DFT results

TaW4MoN6 in P3m1, trigonal; rev-vdW-DF2; near-Fermi-level density of states (DOS, window half-width ≈ 0.4 eV) 0.669 states/eV per atom
Ta2NbFe8Ga in P3m1, trigonal, neutral Vac_Fe (site 3 of 4), 36-atom simulation cell; GGA-PBEsol (remark: doubtful: the cell isn't fully relaxed); near-Fermi-level density of states (DOS, window half-width ≈ 0.4 eV) 1.081 states/eV per atom; spin polarisation in the vicinity of the Fermi level 0.65 %; net spin magnetic moment per cell 4.867 μB; largest atomic spin magnetic moment 1.415 μB